First-principles data

According to r2SCAN+rVV10, RbErZnS3 (space group Cmcm) has a Vzz at the Rb nucleus of 2.29 ×10²¹ V/m², an asymmetry parameter η of the Rb EFG tensor of 0.31, a modulus of the rubidium nuclear quadrupole coupling e²Qq/h of 7.41 MHz, a highest zero-field quadrupole resonance frequency of the Rb nuclei of 3.76 MHz, a Vzz at the Zn nucleus of -4.55 ×10²¹ V/m² and an asymmetry parameter η of the Zn EFG tensor of 0.13.

According to r2SCAN+rVV10 shifted to the HSE06 gap, C10H7Cl2NO (space group P-1) has a refractive index at 589 nm nearly parallel to a* of 1.57, a 589 nm refractive index for polarization 20° off the c-axis of 2.02 and a real part of the refractive index at 589 nm with the electric field 46° off the b axis of 2.29.

According to r2SCAN, LaIrAl (space group Pnma) has a first-neighbor distance r(Ir–Al) of 2.59 Å and a first-neighbor distance r(La–Ir) of 2.98 Å.

At the r2SCAN+rVV10 level, cesium magnesium bismuth antimonide (CsMg4BiSb2) (space group P4/mmm) shows a 5p-projected electron count per Cs site in the occupied bands of 6.0, a mean energy of the filled cesium 5p states measured from the valence band edge of -8.89 eV, a 6s-projected electron count per Bi site in the occupied bands of 1.8, a mean energy of the filled bismuth 6s states measured from the valence band edge of -10.88 eV, a 6p-projected electron count per Bi site in the occupied bands of 5.0 and a mean energy of the filled bismuth 6p states measured from the valence band edge of -2.40 eV.

According to r2SCAN, the Hf-Rh-Ir-Al compound HfRhIrAl (space group I-4m2) has an average interband contribution to Im(ε) in the 800–2500 nm range of 14.

According to r2SCAN with spin–orbit coupling, Sn6GeF16 (space group C2/c) has a VB spin splitting of 0.00 meV, a VB spin-splitting coefficient α of 0.00 eV Å, a conduction-electron spin splitting of 0.00 meV and a coefficient α of the linear-in-k spin splitting in the conduction band of 0.00 eV Å.

At the r2SCAN level, silver zirconium sulfide (AgZr4S8) (space group F-43m) shows a calculated E_gap of 0.00 eV.

At the r2SCAN+rVV10 level, SbAsF8 (space group P21/m) shows an average electron effective mass of 0.81 mₑ.

According to r2SCAN, lanthanum platinum indium germanide (La2Pt4In3Ge) (space group P-4m2) has a ΔEf of -0.87 eV/atom.

According to r2SCAN, scandium tungsten telluride (Sc6WTe2) (space group P-62m) has a Drude plasma frequency of 1.97 eV, a vF,rms of 2.03 ×10⁵ m/s, a resistivity–mean free path product (ρλ) of 28.2 ×10⁻¹⁶ Ω m², an ωp,min of 1.85 eV, a maximum plasma energy ħω_p of 2.17 eV and a best-axis ρλ of 22.7 ×10⁻¹⁶ Ω m².

At the r2SCAN level, KC3O5N4H (space group P-1) shows a ΔEf of -0.28 eV/atom.

At the r2SCAN level, scandium thallium carbide (Sc3TlC) (space group Pm-3m) shows a N(EF) with SOC of 0.07 per eV per atom.

At the r2SCAN level, the Fe-Rh-Ir compound FeRh4Ir4 (space group I4/mmm) shows a d ln μ/d ln V of the magnetic moment μ of 1.15 and a bulk modulus (K) of 302 GPa.

At the r2SCAN level, titanium chromium gallium carbide (TiCrGaC) (space group P63mc) shows a first-neighbor distance r(Cr–C) of 2.01 Å, a first-neighbor distance r(Ti–C) of 2.09 Å and a first-neighbor distance r(Cr–Ga) of 2.67 Å.

According to r2SCAN, the Ca-Pd-Ag compound Ca4Pd2Ag3 (space group P-3m1) has a density of states at the Fermi energy of 0.40 per eV per atom.

According to r2SCAN, the Ta-Fe-Ga compound Ta2FeGa3 (space group P63/mmc) has an incompressibility of 180 GPa.

At the r2SCAN level, gadolinium lutetium oxide (Gd5Lu3O12) (space group I212121) shows an atomic volume of 15.0 Å³ per atom.

At the r2SCAN+rVV10 level, C12H13F3N2O5 (space group P1) shows an average partial charge on carbon by Bader partitioning of 0.61 e, an average partial charge on hydrogen by Bader partitioning of 0.26 e, an average partial charge on oxygen by Bader partitioning of -1.24 e, an average partial charge on nitrogen by Bader partitioning of -1.23 e and an average partial charge on fluorine by Bader partitioning of -0.68 e.

At the r2SCAN+rVV10 level, LiNb2Se4 (space group P-3m1) shows a ΔEf of -1.15 eV/atom.

According to r2SCAN, the Nb-V-Al compound NbV8Al2 (space group C2/m) has an incompressibility of 124 GPa.

At the r2SCAN+rVV10 level, Rb3Ac2PaTe6 (space group C2/m) shows a 4p-projected electron count per Rb site in the occupied bands of 6.0, an occupied Rb 4p band centre relative to EF of -12.77 eV, a 6d-projected electron count per Ac site in the occupied bands of 1.9, a 5f-projected electron count per Ac site in the occupied bands of 0.4, an occupied Ac 5f band centre relative to EF of -3.86 eV and a 6d-projected electron count per Pa site in the occupied bands of 2.1.

According to r2SCAN, Hf2Ta3Ge4 (space group P21/c) has a N(EF) with SOC of 0.34 per eV per atom.

According to r2SCAN+U, manganese protactinium neptunium oxide (MnPaNpO6) (space group P21/c) has a ΔEf of -3.20 eV/atom.

According to r2SCAN, NiRuAs4 (space group P2/m) has a Drude plasma frequency of 3.34 eV, a vF,rms of 4.80 ×10⁵ m/s, a resistivity–mean free path product (ρλ) of 23.2 ×10⁻¹⁶ Ω m², an ωp,min of 2.78 eV, a maximum plasma energy ħω_p of 4.03 eV and a best-axis ρλ of 17.8 ×10⁻¹⁶ Ω m².